First-principles data

## surface reaction MoOI4_ads → MoOI3_ads + I_ads on single-crystal Mo(321)
RPBE//rev-vdW-DF2 results
remark: this method puts whole depositions too far uphill; a pose with a barely broken bond is lower
Δ_rE for separately adsorbed species: -1.65 eV

## unpassivated Ru(0001) surface, reaction Et* → CH2=CH2* + H* (ligand's decomposition on a metal; following C2H6 → Et* + H), in-plane supercell area 1.01 nm²
rev-vdW-DF2//r²SCAN+rVV10 results
remark: not checked against measurements
reaction energy ΔE: -0.21 eV
energy of reaction to the product, lowest-energy site found: -0.41 eV